First-principles data

At the r²SCAN level, LaZnGa3 in I-4m2 shows a V/N of 19.8 Å^3/atom.